{"compound": "TlInTeS4", "space_group": "I-4, #82", "method": "HSE", "remark": "doubtful: it includes the strain energy of another functional's geometry", "E_mix (ref. In2TeS4 and Tl2TeS4, both I4/m) [meV per atom]": 1.388}